DFT results

triclinic Cu2BiAlOSe3 (P1) by GW (G0W0 from HSE06) → calculated band gap 0.98 eV
tetragonal Rb2TeO4 (I4/mmm) by r²SCAN+D3(BJ) → static εr 13.3
orthorhombic ordered Hg0.5Mg0.5Se (Pmc21), +3.6% biaxial strain in the (001) plane, other dimensions held by vdW-DF3-opt1 → E_strain 22.15 meV per atom, mean in-plane normal stress in the tension-positive convention 3.352 GPa
LuMgPO (R-3m) by HSE06 → calculated smallest direct gap 2.712 eV
MnS2 (R-3m) by LDA → density of electronic states g(E) within roughly 0.2 eV on either side of the Fermi level 0.662 states/eV per atom, mean carrier speed at the Fermi energy 2.943 10⁵ m/s, spin polarization near EF -16.36 %, maximum site-projected spin moment 2.111 μB; vs lab value: MnS2 (pyrite, Pa-3): ordered moment = 5 μB (for Mn)
monoclinic Sc2TiNbO7 (Cm) by r2SCAN (remark: doubtful: a missing or small moment may come from starting with too little spin, or none) → density of electronic states g(E) within roughly 0.4 eV on either side of the Fermi level 0.310 states/eV per atom
rhombohedral ordered CdS0.2Se0.6Te0.2 (R3m), -1.2% uniaxial strain along [11-20] by PBEsol (remark: without LO-TO splitting) → highest Γ-point phonon frequency 275 cm⁻¹
hexagonal Nb4InB2P (P-6m2) by LDA → density of electronic states g(E) within roughly 0.2 eV on either side of the Fermi level 0.232 states/eV per atom
rhombohedral ordered AlP0.8Sb0.2 (R3m), +0.5% biaxial strain in the (0001) plane by PET-OMAD-S (machine-learned potential) → E_strain 0.527 meV per atom, mean in-plane normal stress in the tension-positive convention 0.761 GPa
trigonal Ti3Ta2NbC6 (P-3m1) by rSCAN → heat of formation -0.95 eV/atom
zinc-blende GaSb, +1% biaxial strain in the (001) plane by PET-OMat-S (machine-learned potential) → atomic volume 30.3 Å³/atom
orthorhombic Be2Cd3STe4 (Imm2) by PBEsol → heat of formation -0.42 eV/atom
monoclinic ordered CuAlSe0.5S0.5Te (C2), +1.5% uniaxial strain along [010] by r2SCAN (remark: without LO-TO splitting) → highest Γ-point phonon frequency 381 cm⁻¹
monoclinic ordered Ba0.5Sr0.25Ca0.25O (P2/m), +1.8% shear strain between [100] and [010] by MACE-MPA-0+D3(BJ) (machine-learned potential) → E_strain 0.856 meV per atom, τ 0.836 GPa
hexagonal KLiTe (P-6m2) by optPBE-vdW (remark: without LO-TO splitting) → highest Γ-point phonon frequency 343 cm⁻¹
monoclinic ordered Mg0.25Hg0.75S0.5Te0.5 (Pm), +1.6% biaxial strain in the (001) plane by r2SCAN → atomic volume 30.3 Å³/atom
trigonal ZrAs2O6F2 (P-3m1), at 6 GPa by HSE06+D3 → calculated smallest direct gap 5.676 eV
wurtzite ZnSe, -1% biaxial strain in the (11-20) plane by evGW0@r²SCAN → calculated smallest direct gap 2.874 eV; vs lab value: unstrained ZnSe (wurtzite, P63mc): band gap = 2.83 eV
monoclinic AuPdIn2 (Pm) by r²SCAN+SOC → density of electronic states g(E) within roughly 0.2 eV on either side of the Fermi level 0.400 states/eV per atom
tetragonal LiAlS2 (I-42d) by PBEsol → hole effective mass (harmonic mean over directions) 0.702 m_e, modulus of rigidity (Hill average) 21.30 GPa, Young's modulus E in the Hill approximation 55.62 GPa, C11 67.73 GPa, C12 30.97 GPa
tetragonal Ba2HfS2Se2 (I4/mmm) by SG4 → calculated smallest direct gap 0.474 eV
orthorhombic V2Ni2PtPd (Pmm2), -1.5% biaxial strain in the (100) plane, other dimensions held by r2SCAN (remark: without LO-TO splitting) → highest Γ-point phonon frequency 291 cm⁻¹
Sr2Sb2O7 (Imma), -0.8% biaxial strain in the (001) plane by r2SCAN → wavenumber of the lowest-lying optical phonon at the Brillouin zone centre (negative if imaginary) 58.55 cm⁻¹, ⟨ε∞⟩ 3.673, static refractive index n(0) averaged over directions 1.917
orthorhombic Sr3PdAs4 (Immm) by PBEsol → wavenumber of the lowest-lying optical phonon at the Brillouin zone centre (negative if imaginary) 53.28 cm⁻¹
orthorhombic SnCGeSi5 (Pmm2), +4.5% shear strain between [001] and [010] by PBEsol → density of electronic states g(E) within roughly 0.2 eV on either side of the Fermi level 0.094 states/eV per atom, E_strain 7.642 meV per atom, τ 2.870 GPa
tetragonal MgY2GeN4 (I-42m) by B3LYP → calculated smallest direct gap 3.604 eV
tetragonal ordered Sr0.5Ca0.5La2InN (I4/mmm), +3.6% uniaxial strain along [110], other dimensions held by CHGNet 0.3.0 (machine-learned potential) (remark: without LO-TO splitting) → highest Γ-point phonon frequency 246 cm⁻¹
trigonal ordered Ba0.5Sr0.5PdAs (P-3m1) by PBEsol → resistivity–mean free path product in the basal plane 11.47 10⁻¹⁶ Ω m², ρ × λ parallel to the c axis 48.31 10⁻¹⁶ Ω m², Poisson's ratio (Voigt–Reuss–Hill average) 0.319, polycrystalline longitudinal sound velocity 4.004 km s⁻¹, aggregate shear-wave velocity VS 2.062 km s⁻¹, θD from elastic constants 237.9 K
rhombohedral Ba2TiSnS6 (R-3) by TASK → effective mass of electrons 0.95 m_e
hexagonal Zr4SnPN2 (P-6m2) by r2SCAN → heat of formation -1.44 eV/atom
NaGeP (R3m) by PBEsol → effective mass of electrons 0.27 m_e
Ba2ZnIn3 (Cm) by PBEsol → heat of formation -0.45 eV/atom